r2SCAN+rVV10 gives a single Si adatom on the Al(111) surface a minimum adatom–Al distance in the ground-state adsorption geometry of 2.45 angstrom, a height above the topmost atom of the clean surface at the most stable adsorption site of 1.76 angstrom, an abs(μ_spin) on the adatom (Hirshfeld, lowest site) of 0.00 μ_B and a hcp−fcc hollow-site energy difference of -0.010 eV.